DFT results

Calculations on SnHgSe (space group #67) (-2% biaxial strain in the (001) plane) with r2SCAN yield a density of states within about 0.2 eV of the Fermi level of 0.138 states/eV per atom. With r2SCAN, we obtain for Sn2Cd3Te5 (space group #12) (remark: without LO-TO splitting) a highest zone-center phonon frequency of 118 cm⁻¹. Calculations on Al2CuTi3 (space group #6) with r2SCAN yield a volume of 16 Å³ per atom. With PET-MAD-S 1.6 (machine-learned potential), we obtain for ordered Rb2Se0.5Te0.5 (space group #123) a bulk modulus of 14 GPa. With PBEsol, we obtain for Cd2ZnLa3 (space group #123) (remark: without LO-TO splitting) a highest zone-center phonon frequency of 119 cm⁻¹. Calculations on ordered Sn0.4Si0.4Ge0.2 (space group #160) with rev-vdW-DF2 yield a volume of 27 Å³ per atom. Calculations on HfGe2SiO8 (space group #119) with PET-OMat-S (machine-learned potential) (remark: without LO-TO splitting) yield a highest zone-center phonon frequency of 936 cm⁻¹. With PET-OMAD-S (machine-learned potential), we obtain for Sc3Sb2 (space group #166) a bulk modulus of 54 GPa. With mBJ, we obtain for SrCa3Te2S2 (space group Cmmm) (+0.75% biaxial strain in the (001) plane) a calculated band gap of 2.5 eV. With HSE06, we obtain for Ta3NbW2Zn2 (space group I4mm) a calculated band gap of 0.0 eV. Calculations on PtIr3Mo4 (space group #35) with optPBE-vdW yield a formation energy of -0.4 eV per atom. With r2SCAN, we obtain for SrB2S4 (space group #66) (remark: without LO-TO splitting) a highest zone-center phonon frequency of 794 cm⁻¹. Calculations on AlBeSiP3 (space group #9) with PET-OMat-S+D3(BJ) (machine-learned potential) yield an elastic Debye temperature of 618.9 K. With MACE-MPA-0 (machine-learned potential), we obtain for NiV4 (space group #12) a formation energy of -0.1 eV per atom. With MACE-MPA-0 (machine-learned potential), we obtain for Zn2La2AsSbO2 (space group #99) (+2.4% biaxial strain in the (001) plane, other dimensions held) an energy relative to the unstrained cell of 11.97 meV/atom and a mean in-plane stress, positive in tension of 3.733 GPa. Calculations on MnTl12 (space group Im-3) with AM05 yield a density of states within about 0.4 eV of the Fermi level of 0.546 states/eV per atom, a spin polarisation near the Fermi level of -16.98 % and a largest spin moment on one atom of 3.945 μB.